1. In₂La₃Ba in #26, substitutional lead on the indium site (Pb_In) (10-fold site), 1/8 substitution: MS-PBEl (remark: doubtful: it includes the strain energy of another functional's geometry) substitutional energy -0.40 eV
2. Mo₂W₃Nb in #123, substitutional hafnium on the tungsten site (Hf_W) (next to 8 W), 1/12 substitution: HSE06 (remark: doubtful: it includes the strain energy of another functional's geometry) substitutional energy 0.20 eV
3. Hf3Rh2Al3 in P-62m, In substituting for Al, 1 in 9: TM (remark: doubtful: it includes the strain energy of another functional's geometry) substitutional energy 0.09 eV
4. MgMn5O8 in I-4m2, Fe substituting for Mn (site 1 of 2), 1 in 10: HSE06 (remark: not the ground state; doubtful: it includes the strain energy of another functional's geometry) substitutional energy 0.79 eV
5. AlInZnZr in #47, substitutional lithium on the zinc site (Li_Zn), 1/8 substitution: MACE-MPA-0 (machine-learned potential) substitutional energy 0.04 eV
6. silicon dioxide in #2, substitutional lead on the silicon site (Pb_Si) (site 2 of 2), 1/12 substitution: PBEsol+D3(BJ) (remark: doubtful: it includes the strain energy of another functional's geometry) substitutional energy 7.32 eV
7. Zn₁₂Lu in #12, substitutional indium on the zinc site (In_Zn) (10-fold site), 1/24 substitution: N12 (remark: doubtful: it includes the strain energy of another functional's geometry) substitutional energy 0.78 eV
8. cuprous phosphide in #185, substitutional antimony on the phosphorus site (Sb_P), 1/6 substitution: HSE06 (remark: doubtful: it includes the strain energy of another functional's geometry) substitutional energy 1.02 eV
9. NbRh in P4/mmm, Co substituting for Nb, 1 in 16: PBEsol (remark: doubtful) substitutional energy 0.14 eV
10. Sc₂SbSe in #187, substitutional arsenic on the antimony site (As_Sb), 1/12 substitution: SevenNet-0 (machine-learned potential) substitutional energy -0.55 eV
11. Cd₆S₅Se in #10, substitutional bromine on the sulfur site (Br_S) (site 3 of 3), 1/10 substitution: PBEsol substitutional energy -0.44 eV
12. MgZn3W4O16 in P2, N substituting for O (site 8 of 8), 1 in 32: LDA (remark: doubtful: it includes the strain energy of another functional's geometry) substitutional energy 4.79 eV
13. TaS2 in R-3m, Bi substituting for S (site 1 of 2), 1 in 16: mBEEF (remark: doubtful: it includes the strain energy of another functional's geometry) substitutional energy 2.22 eV
14. In₂Hf in #123, substitutional tin on the indium site (Sn_In), 1/16 substitution: PBEsol substitutional energy -0.40 eV
15. SnGaAg₆ in #123, substitutional cadmium on the silver site (Cd_Ag) (next to 8 Ag and 4 Ga), 1/24 substitution: r2SCAN+rVV10 (remark: doubtful: it includes the strain energy of another functional's geometry) substitutional energy -0.07 eV
16. Al₄Cu₄La₃ in #121, substitutional gold on the copper site (Au_Cu), 1/12 substitution: PBEsol substitutional energy -1.07 eV
17. ZnNi₆Ta in #187, substitutional gold on the zinc site (Au_Zn), 1/6 substitution: r²SCAN substitutional energy 1.05 eV
18. Tl2PdCl3Br in Amm2, Cd substituting for Tl, 1 in 8: PET-OMAD-S (machine-learned potential) substitutional energy 0.64 eV
19. Ga₄Co₂Zr₃ in #174, substitutional manganese on the cobalt site (Mn_Co) (next to 3 Ga and 6 Zr), 1/6 substitution: mBEEF (remark: doubtful: it includes the strain energy of another functional's geometry) substitutional energy 1.18 eV
20. L12 Cu₃Pd in #221, substitutional molybdenum on the palladium site (Mo_Pd), 1/8 substitution: HSE06 substitutional energy 3.36 eV
21. K2HgSiTe4 in I-42m, Au substituting for Hg, 1 in 4: r²SCAN substitutional energy 1.02 eV
22. AlNb₂C MAX phase in #194, substitutional rhenium on the aluminum site (Re_Al), 1/8 substitution: PET-OMat-S (machine-learned potential) substitutional energy 1.64 eV
23. 6H-Ru₂CaBa₃O₉, substitutional fluorine on the oxygen site (F_O) (next to 1 Ru), 1/18 substitution: PBEsol (remark: not the ground state) substitutional energy -1.39 eV
24. K2B2S7 in P-1, Ba substituting for K, 1 in 8: PBEsol substitutional energy -0.87 eV
25. Pb₄CaS₅ in #87, substitutional aluminum on the lead site (Al_Pb), 1/12 substitution: HSE06 substitutional energy 0.30 eV
26. WBa₂O₅ in #62, substitutional manganese on the tungsten site (Mn_W), 1/4 substitution: r²SCAN substitutional energy 5.51 eV
27. WMoS₂Te₂ in #187, substitutional bismuth on the molybdenum site (Bi_Mo), 1/4 substitution: rev-vdW-DF2 substitutional energy 3.51 eV
28. Zn₂Si₂PAs₃ in #5, substitutional germanium on the phosphorus site (Ge_P), 1/4 substitution: HSE06 substitutional energy 1.86 eV
29. ReTl₂Br₆ in #12, substitutional selenium on the bromine site (Se_Br) (site 1 of 2), 1/24 substitution: r²SCAN (remark: not the ground state; doubtful: it includes the strain energy of another functional's geometry) substitutional energy 1.46 eV
30. PtRh₂Mg in #123, substitutional cadmium on the magnesium site (Cd_Mg), 1/8 substitution: r2SCAN+SOC substitutional energy 1.30 eV
31. Ni₅Nb₃Sb₅ in #5, substitutional titanium on the niobium site (Ti_Nb) (site 1 of 2), 1/6 substitution: GAM substitutional energy -0.36 eV
32. Zn₆Ni in #63, substitutional cadmium on the zinc site (Cd_Zn) (next to 2 Ni and 7 Zn), 1/24 substitution: r2SCAN+rVV10 substitutional energy 0.18 eV